Simulation summary

Q: What does DFT-r2SCAN give for neutral antisite Pb on the S sublattice (site 3 of 3) in Pb7S3SeTe3 (Cm) (42-atom simulation cell, with respect to the elemental phases)?
A: The E_f is 2.99 eV.

Task: estimate the PET-OMat-S (machine-learned potential) result for a neutral Si vacancy (site 5 of 8) in SnGe5Si8 (Cm) (28-atom cell, from the pure elements).
Answer: E_f 1.46 eV

Task: estimate the DFT-PBEsol result for a neutral O interstitial defect in ordered Mg0.75Zn0.25Ga (P-1) (32-atom simulation cell, with respect to the elemental phases).
Answer: E_f -3.73 eV

Task: estimate the DFT-PBEsol result for a neutral Si vacancy in Ru2ZrSi2 (I4/mmm) (25-atom simulation cell, with respect to the elemental phases).
Answer: E_f 3.35 eV

Task: estimate the DFT (LDA) result for a neutral Co vacancy in Co2CaAs2 (I4/mmm) (25-atom simulation cell, with respect to the elemental phases) (remark: doubtful: it includes the strain energy of another functional's geometry).
Answer: E_f 0.26 eV

Q: What does DFT-HSE06 give for a neutral F interstitial in Ac2ZnMnO6 (C2/m) (30-atom cell, from the pure elements) (remark: doubtful: it includes the strain energy of another functional's geometry)?
A: The E_f is 1.31 eV.

Task: estimate the GAM result for a neutral Ta vacancy (site 2 of 2) in TaNbP2 (C2) (36-atom cell, from the pure elements) (remark: doubtful: it includes the strain energy of another functional's geometry).
Answer: E_f 4.77 eV

Q: What does PET-MAD-S 1.6 (machine-learned potential) give for a neutral S vacancy in AgAsS (Pnma) (48-atom simulation cell, with respect to the elemental phases)?
A: The E_f is 1.11 eV.

Q: What does MACE-MPA-0 (machine-learned potential) give for a neutral Hf vacancy (15-fold site) in CoHf3 (Cmcm) (in the cobalt-rich limit, using a cell of 24 atoms)?
A: The E_f is 2.66 eV.

Q: What does mBEEF give for a neutral Rh vacancy (site 3 of 3) in Rh8Sr3B6 (Fmmm) (34-atom simulation cell, with respect to the elemental phases) (remark: doubtful: it includes the strain energy of another functional's geometry)?
A: The E_f is 2.97 eV.

Task: estimate the DFT-PBEsol result for neutral antisite Ge on the Si sublattice (next to 6 Ni and 3 Pt) in Ni5Pt3GeSi3 (Pm) (24-atom simulation cell, with respect to the elemental phases).
Answer: E_f 0.80 eV

Q: What does DFT-r2SCAN give for neutral antisite Cu on the P sublattice in Cu3K3P2 (R-3m) (32-atom simulation cell, with respect to the elemental phases)?
A: The E_f is 3.71 eV.

Q: What does DFT-r2SCAN give for a neutral Pt vacancy (site 1 of 4) in Hf2Pt9Sb (P4/mmm) (24-atom cell, from the pure elements)?
A: The E_f is 0.49 eV.

Task: estimate the PET-MAD-S 1.6 (machine-learned potential) result for neutral antisite In on the Ag sublattice (site 3 of 3) in Sn2In6Ag3Au5 (Pmm2) (32-atom simulation cell, with respect to the elemental phases).
Answer: E_f 0.30 eV

Task: estimate the PET-MAD-S 1.6 (machine-learned potential) result for a neutral Al vacancy in AlCd2AgSe4 (I-42m) (32-atom simulation cell, with respect to the elemental phases).
Answer: E_f 5.10 eV

Task: estimate the DFT-PBEsol result for a neutral Hf vacancy in Hf2TaNb3C6 (P-3m1) (36-atom cell, from the pure elements).
Answer: E_f 6.89 eV

Task: estimate the DFT-PBEsol result for a neutral Ru vacancy (8-fold site) in Nb2Ru3Al (P4/mmm) (24-atom cell, from the pure elements).
Answer: E_f 1.28 eV

Task: estimate the DFT-r2SCAN result for a neutral H interstitial in elpasolite Cs2NaBiF6 (Fm-3m) (30-atom cell, from the pure elements).
Answer: E_f 2.32 eV

Task: estimate the DFT-HSE06 result for a neutral Mg vacancy in La3MgO (Pm-3m) (40-atom simulation cell, with respect to the elemental phases) (remark: doubtful: it includes the strain energy of another functional's geometry).
Answer: E_f 2.19 eV

Q: What does vdW-DF-cx give for neutral antisite Si on the C sublattice (site 2 of 8) in TaSi7C8 (Cm) (32-atom simulation cell, with respect to the elemental phases) (remark: doubtful: it includes the strain energy of another functional's geometry)?
A: The E_f is 3.85 eV.

Q: What does DFT-HSE06 give for a neutral N interstitial defect in Cu5Rh3 (R-3m) (in the rhodium-rich limit, using a cell of 32 atoms) (remark: doubtful: it includes the strain energy of another functional's geometry)?
A: The E_f is 0.55 eV.

Task: estimate the DFT-HSE06 result for a neutral Zr vacancy in PbRhZrLi (F-43m) (32-atom simulation cell, with respect to the elemental phases) (remark: doubtful: it includes the strain energy of another functional's geometry).
Answer: E_f 2.40 eV

Task: estimate the r2SCAN+D3(BJ)-ATM result for a neutral Ti vacancy in TiMo2SiC4 (P3m1) (32-atom cell, from the pure elements).
Answer: E_f 5.72 eV

Task: estimate the DFT-HSE06 result for a neutral La vacancy in CuLaMg4 (P-62m) (54-atom simulation cell, with respect to the elemental phases) (remark: doubtful: it includes the strain energy of another functional's geometry).
Answer: E_f 2.92 eV

Q: What does r2SCAN+SOC give for a neutral Al interstitial in ZrTa3Al2C2 (P3m1) (32-atom cell, from the pure elements)?
A: The E_f is 1.23 eV.

Q: What does vdW-DF3-opt1 give for a neutral Ti interstitial in Ti3Sc (P63/mmc) (in the titanium-rich limit, using a cell of 24 atoms) (remark: doubtful: it includes the strain energy of another functional's geometry)?
A: The E_f is 1.68 eV.

Q: What does DFT-PBEsol give for a neutral Hf vacancy (15-fold site) in Hf3InN (Cmcm) (30-atom cell, from the pure elements)?
A: The E_f is 3.13 eV.

Task: estimate the MACE-MPA-0 (machine-learned potential) result for a neutral Si interstitial in Al4PtSi (R-3m) (24-atom simulation cell, with respect to the elemental phases).
Answer: E_f 1.67 eV

Q: What does AM05 give for a neutral Ag vacancy (site 2 of 3) in AlAg5 (P4/mmm) (in the silver-rich limit, using a cell of 24 atoms) (remark: doubtful: it includes the strain energy of another functional's geometry)?
A: The E_f is 1.17 eV.

Q: What does DFT-HSE06 give for a neutral Si vacancy (site 3 of 6) in ordered Ge0.25Si0.75 (P3m1) (in the germanium-rich limit, using a cell of 32 atoms) (remark: doubtful: it includes the strain energy of another functional's geometry)?
A: The E_f is 4.02 eV.

Q: What does DFT-PBEsol give for neutral antisite Mn on the Co sublattice in Co3MnSe4 (P-43m) (32-atom simulation cell, with respect to the elemental phases)?
A: The E_f is 0.18 eV.

Task: estimate the DFT-r2SCAN result for a neutral P interstitial in InAl5P6 (C222) (24-atom cell, from the pure elements).
Answer: E_f 3.59 eV